Simulation summary

| formula | symmetry | method | remark | result |
|---|---|---|---|---|
| lead tin telluride PbSn3Te4 | Pm-3m | r2SCAN + SOC | The undoped crystal's own electrons and holes change the coefficient by 10 μV/K or more up to 10¹⁹ per cm³ at 300 K, up to 10¹⁹ at 600 K and up to 10²⁰ at 900 K, and the second set's often at heavier doping and lower temperature too. Those values hang on the overlap, and on giving electrons and holes the same relaxation time. r2SCAN can close a real gap. HSE06 gives these bands no gap | undoped Seebeck coefficient with scattering by density of states (300 K) 44 μV/K |
| 2H-MoSeS | - | HSE06 + SOC | - | undoped Seebeck coefficient with scattering by density of states (600 K) 771 μV/K |
| gallium aluminum antimonide GaAl4Sb5 | Imm2 | r2SCAN + SOC | The undoped crystal's own electrons and holes change the coefficient by 10 μV/K or more up to 10¹⁸ per cm³ at 900 K, and the second set's often at heavier doping and lower temperature too. Those values hang on the gap, and on giving electrons and holes the same relaxation time. r2SCAN usually makes a gap too narrow. HSE06 gives these bands a gap of 1.38 eV | undoped Seebeck coefficient with scattering by density of states (600 K) 92 μV/K |
| titanium platinum gallium antimonide Ti2Pt2GaSb | I-42d | HSE06 + SOC | - | undoped Seebeck coefficient with scattering by density of states (600 K) -103 μV/K; undoped Seebeck coefficient with scattering by density of states (900 K) -29 μV/K |
| Ag3AsO4 | C2/c | HSE06 + SOC | - | undoped Seebeck coefficient with scattering by density of states (600 K) -1088 μV/K |
| barium silver vanadium sulfide BaAgVS4 | P2_1/m | r2SCAN + SOC | The undoped crystal's own electrons and holes change the coefficient by 10 μV/K or more up to 10¹⁸ per cm³ at 900 K, and the second set's often at heavier doping and lower temperature too. Those values hang on the gap, and on giving electrons and holes the same relaxation time. r2SCAN usually makes a gap too narrow. HSE06 gives these bands a gap of 1.83 eV | undoped Seebeck coefficient with scattering by density of states (600 K) 0 μV/K; undoped Seebeck coefficient with scattering by density of states (900 K) 56 μV/K |
| CaYCuSeS2 | Cmcm | HSE06 + SOC | - | undoped Seebeck coefficient with scattering by density of states (900 K) -832 μV/K |
| Bi3W2SbO12 | P1 | r2SCAN + SOC | - | undoped Seebeck coefficient with scattering by density of states (900 K) -1126 μV/K |
| AgIn5Se8 | P-42m | HSE06 + SOC | - | undoped Seebeck coefficient with scattering by density of states (600 K) -926 μV/K |
| samarium iridium boride SmIr3B2 | P6/mmm | HSE06 | - | undoped Seebeck coefficient with scattering by density of states (300 K) -5 μV/K; undoped Seebeck coefficient with scattering by density of states (600 K) -9 μV/K; undoped Seebeck coefficient with scattering by density of states (900 K) -12 μV/K |
| indium hafnium sulfide In2HfS3 | P2_1/m | HSE06 + SOC | - | undoped Seebeck coefficient with scattering by density of states (900 K) 7 μV/K |
| CdO | P63mc | HSE06 + SOC | - | undoped Seebeck coefficient with scattering by density of states (600 K) -831 μV/K; undoped Seebeck coefficient with scattering by density of states (900 K) -538 μV/K |
| Ag2SiSe3 | P2_1/c | r2SCAN + SOC | The undoped crystal's own electrons and holes change the coefficient by 10 μV/K or more up to 10¹⁸ per cm³ at 900 K, and the second set's often at heavier doping and lower temperature too. Those values hang on the gap, and on giving electrons and holes the same relaxation time. r2SCAN usually makes a gap too narrow. HSE06 gives these bands a gap of 1.68 eV | undoped Seebeck coefficient with scattering by density of states (600 K) -922 μV/K |
| gold indium sulfide AuInS2 | P6_3/mmc | HSE06 + SOC | - | undoped Seebeck coefficient with scattering by density of states (900 K) -963 μV/K |
| La3Ge3Cl2 | C2/m | HSE06 + SOC | - | undoped Seebeck coefficient with scattering by density of states (300 K) -8 μV/K |
| cesium barium niobium oxide CsBa2Nb3O10 | P4/mmm | r2SCAN + SOC | - | undoped Seebeck coefficient with scattering by density of states (900 K) -1070 μV/K |
| tungsten molybdenum sulfide WMoS4 | P-3m1 | HSE06 + SOC | - | undoped Seebeck coefficient with scattering by density of states (600 K) 626 μV/K |
| silver indium gallium oxide Ag2InGaO4 | P-3m1 | HSE06 + SOC | - | undoped Seebeck coefficient with scattering by density of states (900 K) -925 μV/K |
| rhombohedral Sb2Te3 | - | HSE06 + SOC | - | undoped Seebeck coefficient with scattering by density of states (600 K) -8 μV/K; undoped Seebeck coefficient with scattering by density of states (900 K) -15 μV/K |
| strontium indium phosphide Sr3In2P4 | Pnnm | HSE06 + SOC | - | undoped Seebeck coefficient with scattering by density of states (600 K) -1024 μV/K |
| Ba4BiAsO | I4mm | HSE06 + SOC | - | undoped Seebeck coefficient with scattering by density of states (300 K) -164 μV/K |